formula, case, theory, remark, "FS segregation energy with the solute staying at the site exposed by cleavage, substitutional site in bulk W as zero (negative = bound) [eV]"
Si at the Σ3 (111)[1-10] symmetric tilt grain boundary in bcc W, one solute atom per 0.70 nm², r²SCAN, not checked against measurements, -2.15